{"compound": "N on O's site in amorphous InGaZnO4 of low density (5.24 g/cm³)", "system": "mean over sites", "method": "DD-PBE0", "remark": "a learned potential made the glass; not checked against measurements, and a related check on crystals missed; a single hole may be bound too weakly", "(+/0) charge transition level below the CBM [eV]": 1.90, "(0/-) charge transition level below the CBM [eV]": 1.30, "(+/0) charge transition level above the VBM [eV]": 1.88, "(0/-) charge transition level above the VBM [eV]": 2.48}